At the DD-RSH-CAM level, a P_Zr center in monoclinic ZrO₂ shows a transition level (-/+) above Ev of 4.01 eV and a transition level (-/+) below Ec of 2.27 eV.
At the r²SCAN level, a Fe_Ti center in tetragonal SrTiO₃ (remark: sensitive to the host's soft mode; the perfect host can distort, which the reference lacks) shows a transition level (-/+) above Ev of 0.86 eV and a double acceptor level (2-/-) above Ev of 2.36 eV.
According to HSE, a random alloy of Bi₂O₂.₆₂₅S₀.₃₇₅ (space group P2₁/c, no. 14) (remark: The cell didn't keep the structure that is given, since its atoms moved up to 1.0 Å from their sites, so its values are those of a distorted form) has a calculated VBM–CBM gap of 2.55 eV.
According to r²SCAN, NbRh(001) (space group Pmma, no. 51) (Rh-terminated, with 2 Nb beneath) has a mean in-plane tensile surface stress of 1.5 N/m.
According to r²SCAN, a V_Ba⁰ center in Ba₆Ag₃Au (space group P2₁/m, no. 11) (2e site (0.74, 0.25, 0.68), under Ba-rich conditions) has a defect formation energy without geometry optimisation of 1.49 eV and a ΔM_tot of -1.2 μ_B.
According to r2SCAN with HSE06 band edges, a F_O center in perovskite LaYO₃ (Wyckoff position 8d at (0.19, 0.57, 0.69)) (remark: further charges may be stable) has a 0–0 transition energy for hole capture starting from charge state 0 of 5.33 eV, a Franck–Condon shift for hole capture at charge 0 of 1.52 eV, a mean phonon energy ħω for hole capture at q = 0 of 36 meV, a classical NMP hole-capture barrier (initial charge state 0) of 2.38 eV, a PL peak position for radiative hole capture by the 0 charge state of 3.81 eV and an emission FWHM at room temperature for hole capture in charge state 0 of 0.71 eV.
According to r2SCAN+rVV10 with HSE06 band edges, a V_Cd center in MgCd₄Se₅ (space group I4̄, no. 82) (growth conditions most conducive to defect formation) has a formation energy (charge +3, Fermi level at VBM) of 1.51 eV, a formation energy (charge +2, Fermi level at VBM) of 1.32 eV, a formation energy (charge 0, Fermi level at VBM) of 2.49 eV, a formation energy (charge -1, Fermi level at VBM) of 2.90 eV and a formation energy (charge -2, Fermi level at VBM) of 4.00 eV.
At the r²SCAN level, double perovskite Ca₃WO₆(010) (O-terminated, with O and CaO beneath) shows an outward relaxation of surface O atoms relative to the slab center of -0.17 Å.
According to r²SCAN, SrZr(BO₃)₂(0001) (space group R3̄, no. 148) (terminated by half a layer of Sr, with BO₃ beneath) has a height of occupied surface states above the valence-band maximum (VBM) of 0.28 eV and a mean in-plane tensile surface stress of -2.8 N/m.
At the r²SCAN level, interstitial F (Fᵢ) diffusion in ordered crystalline InGaZnO₄ (singly negative) (remark: this method missed its lab check) shows an energy barrier to migration along [0 1 0] of 0.99 eV.
According to r2SCAN+rVV10 with HSE06 band edges, a Cuᵢ center in Bi₂S₆O₂₁ (space group P1̄, no. 2) (growth conditions most conducive to defect formation) (remark: further charges may be stable) has a formation energy (charge +3, Fermi level at VBM) of -3.92 eV, a formation energy (charge +2, Fermi level at VBM) of -3.84 eV, a formation energy (charge +1, Fermi level at VBM) of -1.31 eV, a formation energy (charge 0, Fermi level at VBM) of 2.65 eV and a formation energy (charge -1, Fermi level at VBM) of 5.68 eV.
At the HSE level, Al on Ge's site in Sr2GeSe4 (space group Ama2) (remark: further charges may be stable) shows a transition level (-/+) above Ev of 0.49 eV and a transition level (-/+) below Ec of 2.21 eV.